PBEsol run on InGaSb2 (Pmc21), (110) surface, 11.6 Å film finished: ionisation energy = 4.5 eV
OFR2 run on ZrPd7As2 (I4/mmm), W substituting for Zr, 1 in 5 finished: DOS near EF (about ±0.4 eV) = 0.514 states/eV per atom
r2SCAN run on cesium palladium telluride (CsPdTe) (C2/m, monoclinic) finished: DOS near EF (about ±0.4 eV) = 0.391 states/eV per atom
r2SCAN+D3(BJ) run on strontium lanthanum tantalum oxide (Sr2LaTaO6) (P21/c, monoclinic), lanthanum-site scandium, sublattice concentration 1/4 finished: theoretical largest energy gap near the Fermi level = 4.025 eV, theoretical electronic gap between occupied and empty levels = 4.025 eV
HSE06 run on Au3Ag2Sn3 intermetallic (P63/mcm, hexagonal) (remark: doubtful: it includes the strain energy of another functional's geometry) finished: ΔEf = 0.0 eV per atom
HSE06 run on ordered Cs0.5Na2.5Bi (P3m1, trigonal), (11-20) surface plane, film thickness 10.9 Å finished: ionisation energy = 3.2 eV
optB88-vdW run on titanium hafnium tantalum selenide (TiHf2TaSe8) (P2/m, monoclinic), hafnium-site niobium (site 1 of 2), sublattice concentration 1/4 finished: DOS near EF (about ±0.4 eV) = 0.448 states/eV per atom
HSE06 run on yttrium zinc manganese oxide (Y2ZnMnO6) (C2/m, monoclinic), neutral native oxygen interstitial, supercell of 40 atoms finished: theoretical largest energy gap near the Fermi level = 2.174 eV, theoretical electronic gap between occupied and empty levels = 2.174 eV, M_tot per cell = 14 μ_B, maximum local spin moment = 2.725 μ_B
vdW-DF-C09 run on gallium orthovanadate (Cmcm, orthorhombic), (110) surface plane, film thickness 4.6 Å finished: theoretical direct band gap = 2.385 eV
LDA run on iridium rhodium zinc silicide (IrRhZn4Si2) (P-6m2, hexagonal), (11-20) surface plane, film thickness 6.0 Å (remark: doubtful: it includes the strain energy of another functional's geometry) finished: surface energy σ = 2.0 J m⁻²
rVV10 run on beta-indium(II) selenide, selenium-site aluminum, sublattice concentration 1/16 (remark: doubtful: the moment doesn't fit the electron count, so bands are partly filled on this k-mesh) finished: M_tot per cell = 0.556 μ_B, maximum local spin moment = 0.110 μ_B
HSE03 run on NbIrNi4 intermetallic (F-43m, cubic), neutral nickel vacancy, supercell of 24 atoms (remark: doubtful) finished: M_tot per cell = 11.23 μ_B
PBEsol run on titanium nitride (Ti4N3) (I4/mmm, tetragonal) finished: mean atomic volume = 11 A^3/atom
OFR2 run on SrCu2AsSb (P4/nmm, tetragonal) finished: DOS near EF (about ±0.2 eV) = 0.385 states/eV per atom
r2SCAN run on ordered Sc2Te2.25Se0.75 (Pm, monoclinic) finished: mh* (harmonic average over directions) = 0.450 m_e
r2SCAN run on Ru2Ni2Cu3 intermetallic (R3m, rhombohedral), (11-20) surface plane, film thickness 5.1 Å (remark: doubtful: the cells may be in different spin or electronic states, so their differences needn't come from the stated change) finished: work function = 4.4 eV
PBEsol run on rock-salt strontium polonide, (001) surface plane, film thickness 6.8 Å finished: CBM depth below vacuum = 2.7 eV
PBEsol+D3 run on BGe5N8 (Cc, monoclinic), intermediate pair configuration (remark: doubtful: the moment doesn't fit the electron count, so bands are partly filled on this k-mesh) finished: M_tot per cell = 1.5 μ_B, maximum local spin moment = 0.225 μ_B
HSE06 run on TaPdNiTe3, neutral Ta vacancy in a sheet, 36-atom cell, from the pure elements (remark: doubtful: it includes the strain energy of another functional's geometry) finished: formation enthalpy = 3.9 eV
LDA (VWN) run on niobium telluride (Nb2Te) (P4/nmm, tetragonal) finished: DOS near EF (about ±0.2 eV) = 0.766 states/eV per atom
EAM (force field) run on AgNi2Cu2 (Fmm2) finished: mean atomic volume = 13 A^3/atom
MS1 run on Fe3Si4 (C2/m), (010) surface, 9.0 Å film (remark: doubtful: it includes the strain energy of another functional's geometry) finished: surface energy σ = 1.9 J m⁻²
HSE06 run on Ti4NiCu (P4/mmm), Mn substituting for Ni, 1 in 4 (remark: doubtful: it includes the strain energy of another functional's geometry) finished: ΔE_sub = 1.8 eV
AM05 run on Mg2PtSn intermetallic (P63/mmc, hexagonal), (11-20) surface plane, film thickness 11.5 Å finished: surface energy σ = 1.0 J m⁻²